adsorbate-free α-Al$_2$O$_3$(0001), ordered monolayer of the phosphonic acid C8H19O3P (R-PO(OH)2 → RPO3H* + H*, R = octyl, H* on a surface anion), 2.56 molecules/nm², 1 per cell by rev-vdW-DF2 (remark: this kind of calculation missed its lab check; such changes were mostly too negative; protons moved, so the layer isn't quite the equation's product; includes a rearrangement of the surface) -> change in work function on coating (the step in the vacuum level, with no band bending) -0.38 eV
pristine (100) surface of TiN, reaction SiH2I2 → SiH2I* + I* at a full inhibitor layer of aniline (bound by aniline → C6H6N* + ½ H2; 4.5 per nm²), 1.78 nm² surface unit cell, gas-phase pressure of 10 Pa by transition-state theory on optB88-vdW//r2SCAN+rVV10 (remark: not checked against measurements; from a constrained structure, not a true saddle; the top may be a constrained point on the way into the layer; with estimated vibrations) -> Arrhenius activation energy of the reaction from the adsorbed state (400 °C) 1.19 eV, log10 of the rate constant of the reaction from the adsorbed state in s⁻¹ (400 °C) 4.5, log10 of the reverse rate constant in s⁻¹ (400 °C) 10.0, log10 of the forward rate per site in s⁻¹, ignoring the reverse reaction (400 °C) -5.9
non-crystalline Ga-Zn oxide of metal composition Ga:Zn = 1:5, Zn atom (bonded to 4 O; to 5 O without the defect; 4.00 Å from the defect) at interstitial H (charge -1; as H on metal; nearest metals Zn at 1.6 Å, Zn at 1.7 Å, Zn at 3.2 Å, Zn at 3.2 Å and Zn at 3.2 Å) by r2SCAN (remark: such values missed their lab check; a learned potential made the glass; usually not the lowest form at this charge; the sign means little, as η is near 1) -> quadrupole coupling C_Q of ⁶⁷Zn -41.3 MHz, field-gradient asymmetry η 0.95
freestanding ZrO$_2$ membrane with (101) faces and 8 cation layers, derived from the polar oIII polymorph (Pca2_1), P ∥ c, OH⁻(ads) on the P+ face and H⁺(ads) on the P− face, 1 of each per 37 Å² cell by r2SCAN+rVV10 (remark: not checked against measurements) -> surface energy (mean of both faces, relative to the crystal and free H2O at 0 K) 1.40 J/m2, energy relative to the bulk monoclinic (P21/c) phase and free H2O at 0 K 439.1 meV per cation, energy of the crystal that it was cut from relative to the bulk monoclinic (P21/c) phase 34.8 meV per cation, energy change from the bare film (per pair of charges put on the faces, taking up H2O, negative if favorable) -3.451 eV
ZrSiO$_4$ [I4$_1$/amd], O vacancy (V$_{O}$), in the q = 0 charge state by r2SCAN (remark: such values missed their lab check) -> initial-state O 1s binding-energy shift from the perfect crystal (mean over 2 atoms 3.4 Å from the defect's centre) -0.01 eV
gas-phase dissociative electron attachment e⁻ + GaMe3(PMe3) → GaMe2(PMe3) + CH3⁻ by PBE0-D3(BJ)//ωB97X-D3(BJ) (remark: not checked against measurements) -> thermochemical threshold energy at 0 K 3.21 eV
rhombohedral LiNbO$_3$ [R3c], Mo at the Li position (Mo$_{Li}$) by DD-RSH-CAM (remark: less sure for a partly filled d or f shell) -> transition level above valence band (+3/+2) 3.75 eV, transition level below conduction band (+3/+2) 2.55 eV
Si-N hydrolysis step in acidic wet etching of SiCN (modeled by the Si(CH$_3$)(NH$_2$)$_2$-NHSiH$_3$ cluster) with aqueous H$_3$O⁺, associative pathway, 3 additional explicit waters, etchant concentration 1 mol/L by PBE0-D3(BJ)/SMD//B3LYP-D4 (remark: this method missed its lab check; in ωB97M-V/SMD it lies below a neighboring minimum, so is no barrier from that side) -> Gibbs energy of the second transition state relative to the separated reactants (H transfer, 25 °C) -13.8 kJ/mol
WSi$_2$ [I4/mmm], Ti at the Si position (Ti$_{Si}$) by PBEsol (remark: not checked against measurements) -> formation energy relative to that of Ti's most stable site (extreme W-rich limit, where a native defect costs no energy) 0.00 eV, formation energy relative to that of Ti's most stable site (extreme Si-rich limit, where a native defect costs no energy) 5.56 eV, formation energy relative to that of Ti's most stable site (chemical potentials midway between their two extremes) 1.62 eV
RuAl [Pm-3m], H bound to the Al vacancy, H with 1 Ru and 1 Al neighbors, one Ru having left its site to become an antisite on the Al sublattice, including vacancy formation, H and Al chemical potentials from gaseous H$_2$ and pure Al by PBEsol on rescaled r2SCAN geometries (remark: not checked against measurements) -> solution energy (without zero-point energy) 3.44 eV, solution energy (with zero-point energy from r2SCAN) 3.50 eV
hydrogen-terminated silicon (111) with one Si-H bond per top-layer atom, etch step (*Si)3Si• + BCl3(g) → (*Si)3SiCl + BCl2(g) (the dangling bond taking Cl from BCl3), A$_{cell}$ = 1.15 nm² by r2SCAN+rVV10 -> zero-point correction to the transition-state energy (relative to the separated reactants) -0.03 eV, zero-point correction to the reaction energy (from the separated reactants to the separated products) -0.04 eV
4H-SiC [P6$_3$mc], V_C, 4H, C(k) site, q = +2, defect concentration 1×10²⁰ cm⁻³, free-carrier scattering neglected, directionally averaged by PBEsol (partly with r2SCAN force constants) + T-matrix and Boltzmann transport (remark: the same calculation in r2SCAN missed its lab check on dopants that give free carriers; the defect's scattering is probably a little low; from a small supercell, whose images affect the defect strongly; a lower structure may have been missed; this charge state may not be the stable one) -> lattice thermal conductivity at 200 K 285 W/(m K), lattice thermal conductivity at 400 K 125 W/(m K), lattice thermal conductivity at 600 K 85.9 W/(m K)